Simulation summary

compound; symmetry; case; theory; result; experimental value
FeBeSi (110); I4mm, No. 107; treated as non-magnetic; DFT (r2SCAN); surface formation energy 2.22 J m-2; -
Bi2Ge3Te6; P63mc; -; optB86b-vdW; "ρ 6.89 g/cm³; ΔE vs. competing phases 32 meV atom⁻¹; DOS at E_F 0.13 per eV per atom"; Bi2Ge3Te6 (hexagonal, R-3m): density 7.15 g/cm³
CsAg₂VSe₂S₂; P2, No. 3; -; DFT (r2SCAN); average volume per atom 31.9 A^3/atom; -
AcNbO4; I-4; -; hybrid DFT (HSE06); calculated minimum direct band gap 5.80 eV; -